First-principles data

1. Si(100)-(2×1), with one Cl on each dimer atom, then modified (Cl replaced by F: 3.4 per nm²), recoil ejection of SiF from the surface, kick along the outward normal to the group SiF as a whole, which has 3 Si-Si bonds to the surface and whose Si lies 1.93 Å below the highest atom, 1.18 nm² cell at 0 K, one trajectory after a recoil of 8.091 eV: r²SCAN molecular dynamics normal kinetic energy of SiF at 112.05 fs 0.82 eV, normal kinetic energy of SiF at 141.48 fs 0.58 eV